DFT results

Crystal & Case & Method & Remark & Result \\
\hline
NH$_2$/NH-terminated β-Si$_3$N$_4$(0001) (6.0 and 6.0 nm⁻², respectively) & etch step (*N)2(*NH)SiF + ClF3(g) → (*N)2SiF2 + *NH(ClF2) (ClF3 breaking the Si-N back bond (to *NH)), periodic surface cell, 1.50 nm² in area & r2SCAN+rVV10 & - & new silicon–fluorine bond length in the product 1.66 angstrom; new nitrogen–chlorine bond length in the product 1.68 angstrom \\
Al$_2$O$_3$ (amorphous, 7.2 surface F per nm²) & reaction SiMe3(NMe2) → SiMe3* + NMe2* (SiMe3(NMe2) = (dimethylamino)trimethylsilane), 1.11 nm² of surface per supercell & r2SCAN+rVV10 & a product has no bond to the surface, and might desorb; one patch of a glass that a learned potential made; the slab has a lower form & interatomic distance across the newly formed Si–F bond in the relaxed product 1.63 angstrom; interatomic distance across the newly formed N–Al bond in the relaxed product 1.89 angstrom \\
OH-covered SiO$_2$ (101) surface (α-cristobalite model) with 4.9 (Si-O)3Si-OH groups per nm² & etch step (*O)3Si(OH) + HF(g) + H2O(g) → (*O)2SiF(OH) + *OH + H2O(g) (HF breaking the Si-O back bond, with H2O as the proton's relay), periodic surface cell, 1.63 nm² in area & r2SCAN+rVV10 & - & new silicon–fluorine bond length in the product 1.59 angstrom; new oxygen–hydrogen bond length in the product 0.96 angstrom \\
Si(100)-(2×1), with one H on each dimer atom & etch step (*O)(*Si)(*SiH)SiH + F2(g) → (*O)(*Si)SiHF + *SiHF (F2 breaking the Si-Si dimer bond; O inserted in one of its back bonds), 1.18 nm² cell & r2SCAN+rVV10 & - & length of the new Si-F bond in the product (shorter of two) 1.59 Å; length of the new Si-F bond in the product (longer of two) 1.61 Å \\
Si0.5Ge0.5(100)-(2×1), with one H on each dimer atom & etch step (*Ge)2(*GeH)SiH + F2(g) → (*Ge)(*GeH)SiHF + *GeF (F2 breaking the Si-Ge back bond), at the Si that starts bonded to H at 1.49, Ge at 2.38, Ge at 2.39 and Ge at 2.45 Å, whose 2.39 Å bond breaks, 1.22 nm² cell & r2SCAN+rVV10 & one random arrangement of the alloy & interatomic distance between the newly bonded Si and F atoms in the product 1.60 angstrom; interatomic distance between the newly bonded Ge and F atoms in the product 1.80 angstrom \\